[ωB97M-V/SMD//B3LYP-D4] GeO model cluster Ge(OH)-OGeOH at the second intermediate of its germanium–oxygen bond cleavage by H3PO4 in aqueous medium, 3 further explicit waters, etchant at 1 mol/L, associative path; at this point: adduct: WBI of the Ge–O bond to the leaving group = 0.51, IAO atomic charge at the Ge centre = 0.90 e, IAO partial charge of the leaving oxygen atom = -0.76 e